Compound	Space group	Case	Functional	Remark	Result
MoGe2	Pnma	+3.6% uniaxial strain along [100]	PET-OMAD-S (machine-learned potential)	-	strain energy 12.31 meV/atom; axial stress under uniaxial loading (tensile positive) 7.393 GPa
InGaAlP3	Imm2	-2% biaxial strain in the (001) plane	LDA	-	computed minimum direct band gap 1.245 eV
ordered HfS0.5SeTe0.5	-	two-dimensional (2D) nanosheet, -1.6% biaxial strain in its plane	PBE	-	average DOS within approximately ±0.2 eV of the Fermi level 0.148 states/eV per atom
HgZnSe2	R3m	+2% biaxial strain in the (0001) plane	optB86b-vdW	-	lowest optical phonon frequency at Γ (imaginary shown as negative) 26.22 cm⁻¹
MgTaNbO6	P-42_1m	-	r2SCAN	without LO-TO splitting	maximum zone-center phonon frequency (no LO-TO splitting) 882 cm⁻¹
In2Ga2As3Sb	Pm	-	PBE	-	a-axis lattice constant 7.027 Å; lattice constant b 4.277 Å; c 7.499 Å; density ρ 5.273 g cm⁻³; mean distance to the closest neighbouring atom 2.579 Å; angle between the a and c axes of the conventional cell 90.17 degrees
Ag3PTe4	I-42m	-	HSEsol	-	computed minimum direct band gap 0.492 eV
ordered In0.5Ga0.5Bi	R-3m	-	vdW-DF-cx	without LO-TO splitting	maximum zone-center phonon frequency (no LO-TO splitting) 115 cm⁻¹
Sn3N4	P31c	-	SevenNet-l3i5 (machine-learned potential)	-	lowest optical phonon frequency at Γ (imaginary shown as negative) 64.05 cm⁻¹
ZrTiVN3	P-3m1	P-3m1 order with 0% unlike pairs	rSCAN	doubtful: it includes the strain energy of another functional's geometry	ΔE vs. P3m1 order 1.031 meV/atom
Sc2InYN4	P2/m	-	PBE	-	effective mass of electrons 0.29 mₑ
K5NaSe3	P-62m	-	PET-OMat-S (machine-learned potential)	-	formation energy -0.94 eV/atom
Sn3Ge4Si3	Cm	-	LDA	-	average DOS within approximately ±0.2 eV of the Fermi level 0.047 states/eV per atom
ZnTiO3	Pna21	+3% biaxial strain in the (001) plane	r2SCAN	-	strain energy 15.34 meV/atom; average in-plane stress (tensile positive) 7.709 GPa
ordered Ba0.5Sr0.5ZrO3	P-6m2	-	PBEsol	-	effective mass of electrons 0.90 mₑ
MgNi2V2O8	P2_1/c	-	PBE+U	-	formation energy -2.15 eV/atom